Computed values

optB88-vdW//rev-vdW-DF2 gives the reaction H2* + I* → HI* + H* on Al-terminated Al3Ta(110) precovered with 6.5 I per nm² (1.4 nm² surface supercell) (remark: the same calculation in rev-vdW-DF2 missed its lab check on clean surfaces' barriers; the surface itself rearranges; the layer rearranges into a lower form than its reference; the layer has a lower arrangement that the search missed; the layer rearranges into a higher form than its reference, and a lower one may exist; only an estimate, as no saddle converged) a reverse reaction barrier with respect to separately adsorbed products of 1.15 eV. r2SCAN+rVV10 gives SiH3(NMe2) adsorbed on bare Ge(111), with adatoms and rest atoms (2×2) (undissociated, 0.60 molecules/nm²) a total Bader charge summed over the adsorbate atoms, net of nuclear charge of 0.14 e and an adsorption-induced change in vacuum level, ΔE$_{vac}$ of -0.96 eV. rev-vdW-DF2 predicts that an ordered monolayer of the aminosilane C15H33NSi (O-H* + R-SiMe2(NMe2) → O-SiMe2R* + HNMe2, R = undec-10-enyl) on α-Al$_2$O$_3$(0001) (hydroxylated, 15.3 μ-OH/nm²) (coverage 2.56 molecules nm⁻², 2 per surface cell) (remark: this kind of calculation missed its lab check; such changes were mostly too negative) has a coating-induced vacuum level shift without band bending of 0.41 eV. HSE06 predicts that an Ir$_{\mathrm{In}}$ center in c-In$_2$O$_3$ (indium site having 6 oxygen neighbours, mean distance 2.18 Å, excess of spin-up over spin-down worth 2 μB at charge +2 and 1 μB at charge +1) has a total mass-weighted distortion ΔQ (+2/+1) of 1.70 amu^½ Å and a largest single-atom relaxation between charge states +2 and +1 of 0.13 Å. ωB97X-D3(BJ) gives the gas-phase reaction Ni(OH)Cl + H$_2$O → Ni(OH)$_2$ + HCl a reaction entropy change ΔS at 298 K and a pressure of 1 bar of -12.7 J/(mol K) and a ΔZPVE from reactants to products of -6.4 kJ/mol. DD-RSH-CAM predicts that a Re$_{\mathrm{Al}}$ center in ordered AlSb$_{0.125}$As$_{0.875}$ (space group F-43m) (ordered alloy, 16e Wyckoff site, mixed As3Sb1 coordination shell, average bond length 2.49 Å) has a closest rhenium–arsenic distance, charge state +2 of 2.41 Å, an off-centre displacement of the Re atom at charge +2 of 0.09 Å, a closest rhenium–arsenic distance, charge state +1 of 2.41 Å, an off-centre displacement of the Re atom at charge +1 of 0.06 Å, a closest rhenium–arsenic distance, charge state 0 of 2.41 Å and an off-centre displacement of the Re atom at charge 0 of 0.03 Å. r2SCAN+rVV10 predicts that P21/c HfO$_2$ with 6.25% of the cations replaced by Y and 6.25% by P (fully relaxed, single Hf$_{28}$Y$_2$P$_2$O$_{64}$ SQS) has a Z*(Y), mean of 3.95 e, a Z*(Hf), mean of 5.10 e, a Z*(P), mean of 4.07 e and a Z*(O), mean of -2.48 e. r2SCAN predicts that w-AlN with 25% of the cation sites occupied by Mg and 25% by Hf (dopants in fully substituted c-axis columns) (Al$_{24}$Mg$_{12}$Hf$_{12}$N$_{48}$ supercell, cell relaxed to zero stress, no domain walls) (remark: not checked against measurements) has an elastic tensor component C$_{11}$ of 291 GPa, an elastic tensor component C$_{12}$ of 144 GPa, an elastic tensor component C$_{13}$ of 118 GPa, an elastic tensor component C$_{33}$ of 202 GPa and an elastic tensor component C$_{44}$ of 106 GPa. DD-PBE0 on HSE06 geometries gives the Zr$_{\mathrm{Si}}$–Zr$_{\mathrm{Si}}$ complex in quartz (SiO$_2$) (space group P3$_2$21) (charge -1, spin 1/2, about C1 symmetry, nucleus: Zr with 4 O at 1.93 to 1.97 Å, part of the defect, 3.06 Å from the atom with the most spin) (remark: hardly checked against measurements for such a metal; a lower, rearranged state exists; much of the isotropic part may be the PAW potential's error; the isotropic part is numerically unsure by about 3 MHz; the orbital term is left out, and may be large; the isotropic part lacks core polarization) an isotropic component of the ⁹¹Zr hyperfine tensor of -79.7 MHz. PBEsol on HSE06 geometries gives S on O's site next to Zr on Hf's site in monoclinic HfO2 (space group P21/c) (charge +1, spin 1/2, on the O site with 3 Hf at a mean 2.08 Å, about C1 symmetry, nucleus: Hf with 6 O at 2.06 to 2.18 Å and 1 S at 2.44 Å, 2.44 Å from the atom with the most spin) (remark: this charge is never the stable one; the isotropic part lacks core polarization) a ¹⁷⁷Hf isotropic hyperfine parameter a$_{iso}$ of -10.3 MHz and a ¹⁷⁷Hf dipolar HFC A$_{dip}$ (A∥ = A$_{iso}$ + 2A_dip) of -0.51 MHz. r2SCAN predicts that an Ag$_{\mathrm{i}}$ center in ordered In$_{0.5}$Al$_{0.5}$P (space group P-4m2) has a Bader charge of the Ag atom in charge state +1 of 0.14 e and a Bader charge of the Ag atom in charge state -1 of 0.00 e. r2SCAN predicts that an O atom (bonded to 3 In and 1 Zn; 3.99 Å from the defect) at interstitial H (charge -1; as H on metal; nearest metals In at 1.9 Å, In at 1.9 Å, In at 2.5 Å, In at 3.1 Å and In at 3.4 Å) in amorphous In-Zn oxide (In:Zn = 2:1) (remark: such values missed their lab check; a learned potential made the glass; the structure isn't a minimum in HSE06; usually not the lowest form at this charge; includes a lasting rearrangement of the glass; the sign means little, as η is near 1) has a C_Q(¹⁷O) of 2.52 MHz and a η$_Q$ of 0.93.